Simulation summary

crystal; case; functional; remark; intrinsic coercive field from max. dE/dP along the path, forward switching [MV/cm]; intrinsic Ec from the steepest slope of the path (backward) [MV/cm]
vacancy-compensated Be-doped Pca2₁ HfO₂, Be on 3.12% of cation sites and vacancies on 1.56% of O sites; (111) epitaxial film, biaxial strain of -2%, alloy modelled by one Hf₃₁BeO₆₃ SQS, spatially uniform switching by oxygen transit through the metal planes, via Pbcm; DFT-PBEsol; "the same calculation in r2SCAN+rVV10 missed its lab check; real films switch at far lower fields"; 22.4; 17.5
wurtzite Al₀.₇₅Sc₀.₂₅N alloyed with Zn and Hf at 4.17% and 4.17% of the cation sites, respectively; zero stress, one Al₃₂Sc₁₂Hf₂Zn₂N₄₈ SQS supercell, coherent switching path through the planar layered-hexagonal structure; DFT-r2SCAN; "the same calculation in r2SCAN+rVV10 missed its lab check; real films switch at far lower fields"; 15.1; 14.4
vacancy-compensated Nd-doped Pca2₁ HfO₂, Nd on 6.25% of cation sites and vacancies on 1.56% of O sites; (111) film, 0% biaxial strain, Hf₃₀Nd₂O₆₃ SQS cell, homogeneous polarization switching with polar and spacer layers interchanged; r²SCAN+rVV10; "this method missed its lab check; real films switch at far lower fields"; 14.2; 8.8
vacancy-compensated Sc-doped Pca2₁ ZrO₂, Sc on 12.5% of cation sites and vacancies on 3.12% of O sites; (001) epitaxial film, biaxial strain of -2%, alloy modelled by one Zr₂₈Sc₄O₆₂ SQS, spatially uniform switching via a tetragonal structure; DFT-PBEsol; "the same calculation in r2SCAN+rVV10 missed its lab check; the polar phase is strongly distorted; real films switch at far lower fields"; 8.1; 6.9
wurtzite AlN with Ca on 16.7% of the cation sites and Hf on 16.7% of the cation sites; (0001) film at +1% biaxial strain, one quasi-random Al32Ca8Hf8N48 cell, uniform polarization reversal through the layered hexagonal structure; DFT-PBEsol; "the same calculation in r2SCAN+rVV10 missed its lab check; real films switch at far lower fields"; 21.0; 21.1
polar orthorhombic (Pca21) ZrO2 with Al on 6.25% of the cation sites and H on 3.12% of the anion sites; stress-free, one quasi-random Zr30Al2O62H2 cell, uniform polarization reversal through the tetragonal structure; DFT (LDA); "the same calculation in r2SCAN+rVV10 missed its lab check; real films switch at far lower fields"; 11.1; 8.0
polar orthorhombic (Pca21) ZrO2 with Sc on 12.5% of the cation sites and W on 6.25% of the cation sites; stress-free, one quasi-random Zr26Sc4W2O64 cell, uniform polarization reversal with the polar and spacer layers swapping roles; DFT-PBEsol; "the same calculation in r2SCAN+rVV10 missed its lab check; another path to the same state is lower; real films switch at far lower fields"; 8.9; 11.6
wurtzite AlN with Zn on 12.5% of the cation sites and Sn on 12.5% of the cation sites; stress-free, one quasi-random Al36Zn6Sn6N48 cell, uniform polarization reversal through the layered hexagonal structure; DFT (LDA); "the same calculation in r2SCAN+rVV10 missed its lab check; real films switch at far lower fields"; 27.9; 27.0
polar orthorhombic (Pca21) HfO2 with La on 6.25% of the cation sites and compensating vacancies on 1.56% of the O sites; (111) film at -2% biaxial strain, one quasi-random Hf30La2O63 cell, uniform polarization reversal with the polar and spacer layers swapping roles; DFT-PBEsol; "the same calculation in r2SCAN+rVV10 missed its lab check; real films switch at far lower fields"; 7.4; 7.2
polar orthorhombic (Pca21) HfO2 with Sr on 3.12% of the cation sites and Nb on 6.25% of the cation sites; stress-free, one quasi-random Hf29Nb2SrO64 cell, uniform polarization reversal with oxygen crossing the cation planes, through Pbcm; DFT-r2SCAN; "the same calculation in r2SCAN+rVV10 missed its lab check; real films switch at far lower fields"; 18.4; 19.7
wurtzite ZnS with Cd on 41.7% of the cation sites; stress-free, one quasi-random Zn28Cd20S48 cell, uniform polarization reversal through the layered hexagonal structure; DFT-r2SCAN; "the same calculation in r2SCAN+rVV10 missed its lab check; real films switch at far lower fields"; 31.0; 32.1
wurtzite GaN alloyed with Mg and Hf at 16.7% and 16.7% of the cation sites, respectively; (0001)-oriented film at -2% epitaxial strain, biaxial, one Ga₃₂Mg₈Hf₈N₄₈ special quasirandom structure, uniform switching through the hexagonal layered (h-BN-type) phase; DFT-r2SCAN; "the same calculation in r2SCAN+rVV10 missed its lab check; real films switch at far lower fields"; 35.6; 35.9